DFT-LDA predicts that Sn3Si5 (C2/c, no. 15) (-1.2% uniaxial strain along [100]) has a m_h* (harmonic average over directions) of 0.163 m₀, an E_strain of 1.339 meV per atom and a uniaxial normal stress (compression negative) of -1.505 GPa.
r2SCAN+rVV10 predicts that HgCd4S5 (Imm2, no. 44) (+1% biaxial strain in the (001) plane) has a m_h* (harmonic average over directions) of 0.291 m₀, an E_strain of 0.635 meV per atom and a mean in-plane normal stress in the tension-positive convention of 0.400 GPa.
DFT (PBE) gives HfSrO3 (Cmcm, no. 63) (-1% uniaxial strain along [100]) (remark: doubtful) a m_h* (harmonic average over directions) of 1.832 m₀.
DFT (PBEsol) gives orthorhombic tridymite (SiO2) (C222_1, no. 20) (+4.5% uniaxial strain along [010]) (remark: doubtful) a m_h* (harmonic average over directions) of 2.354 m₀.
r2SCAN+SOC predicts that AlSc2YN4 (I4/mmm, no. 139) has a m_h* (harmonic average over directions) of 0.442 m₀.
DFT (PBE) gives SnRbF3 (Pm-3m, no. 221) a m_h* (harmonic average over directions) of 0.238 m₀, a G_VRH of 15.52 GPa, a Young's modulus (Voigt–Reuss–Hill average) of 41.35 GPa, a C11 of 81.63 GPa and a C12 of 20.83 GPa.
DFT (PBEsol) predicts that NaCl-type NaI has a m_h* (harmonic average over directions) of 0.740 m₀.
DFT (PBEsol) gives YIn3Ga2N6 (P3m1) a m_h* (harmonic average over directions) of 1.217 m₀.
PBE+D3 predicts that ZnSnO2 (P4mm, no. 99) has a m_h* (harmonic average over directions) of 1.061 m₀.
DFT (PBEsol) gives Sc2InAlN4 (P4/mmm) a m_h* (harmonic average over directions) of 0.282 m₀, a G_VRH of 139.1 GPa, a Young's modulus (Voigt–Reuss–Hill average) of 338.9 GPa, a C11 of 417.5 GPa and a C12 of 75.02 GPa.
PW91 gives a sheet of W3MoS7Te (+1.2% biaxial strain in its plane) a m_h* (harmonic average over directions) of 2.216 m₀.
WC predicts that cubic SrTiO3 (Pm-3m) (remark: doubtful) has a m_h* (harmonic average over directions) of 1.160 m₀.
r2SCAN meta-GGA gives sulvanite-type Cu3TaSe4 (P-43m) (+1.6% uniaxial strain along [111]) a m_h* (harmonic average over directions) of 0.656 m₀, an E_strain of 0.929 meV per atom and a uniaxial normal stress (compression negative) of 0.818 GPa.
DFT (PBE) predicts that BaSrMn2O6 (P-6m2) (+2.4% uniaxial strain along [1-100]) (remark: not the ground state; doubtful: the gap is so narrow that the bands may be inverted) has a m_h* (harmonic average over directions) of 3.120 m₀.
DFT (PBE) predicts that TiZrCa2O6 (P4/mmm, no. 123) (remark: doubtful) has a m_h* (harmonic average over directions) of 1.446 m₀.
PBE+U predicts that V2O5 (C2/m, no. 12) (on the lattice of Nb2O5) has a m_h* (harmonic average over directions) of 2.130 m₀.
DFT-LDA gives HgCd2F6 (Immm, no. 71) (+2% biaxial strain in the (100) plane) (remark: doubtful) a m_h* (harmonic average over directions) of 5.201 m₀.
rev-vdW-DF2 gives Ge2SbAlSe5 (P3m1, no. 156) (remark: doubtful: the gap is so narrow that the bands may be inverted) a m_h* (harmonic average over directions) of 0.654 m₀.
WC+SOC predicts that PbF2 (Fm-3m) (+2.4% biaxial strain in the (001) plane) has a m_h* (harmonic average over directions) of 4.208 m₀.
GFN1-xTB (tight binding) gives a sheet of WMoSe4 (+2.25% uniaxial strain along a shortest lattice vector, other dimensions held) a m_h* (harmonic average over directions) of 0.950 m₀, an E_strain of 4.418 meV per atom and an in-plane uniaxial stress (+ tensile, − compressive) of 1.915 N/m.
r2SCAN meta-GGA gives GeSn2N4 (Pm, no. 6) (remark: doubtful) a m_h* (harmonic average over directions) of 2.032 m₀.
r2SCAN meta-GGA gives CaBaHfZrO6 (Pm) (+1% uniaxial strain along [100]) (remark: doubtful) a m_h* (harmonic average over directions) of 2.086 m₀.
r2SCAN meta-GGA gives ScInC3N6 (R3c) a m_h* (harmonic average over directions) of 1.204 m₀.
vdW-DF2 gives SnWO5 (Pmn21) (-3% biaxial strain in the (001) plane, other dimensions held) a m_h* (harmonic average over directions) of 2.228 m₀.
r2SCAN meta-GGA predicts that CdHgZn2S4 (P3m1) (+3% biaxial strain in the (0001) plane) has a m_h* (harmonic average over directions) of 0.457 m₀, an E_strain of 12.86 meV per atom and a mean in-plane normal stress in the tension-positive convention of 3.058 GPa.
mBJ predicts that NbTlO4 (Cmmm, no. 65) (remark: doubtful) has a m_h* (harmonic average over directions) of 0.831 m₀.
rev-vdW-DF2 gives Bi2SiWO8 (Pm, no. 6) (remark: doubtful) a m_h* (harmonic average over directions) of 1.317 m₀.
DFT (PBEsol) predicts that CSi13 (R3) has a m_h* (harmonic average over directions) of 0.302 m₀, a G_VRH of 68.29 GPa, a Young's modulus (Voigt–Reuss–Hill average) of 168.0 GPa, a C11 of 202.5 GPa and a C12 of 57.53 GPa.
In the lab, unstrained SiC (6H, P63mc) shows a hole mass of 1 m_e. PBEsol+D3(BJ) predicts that 6H-SiC (P63mc) (+1.5% biaxial strain in the (0001) plane, other dimensions held) has a m_h* (harmonic average over directions) of 0.517 m₀.
GLLB-SC predicts that ilmenite TiCdO3 (R-3, no. 148) (remark: doubtful) has a m_h* (harmonic average over directions) of 1.603 m₀.
DFT (PBEsol) gives TiZrHfO6 (P3m1, no. 156) a m_h* (harmonic average over directions) of 0.704 m₀.
revTPSS gives Li3AgH8N4 (I-4, no. 82) (remark: doubtful) a m_h* (harmonic average over directions) of 2.551 m₀.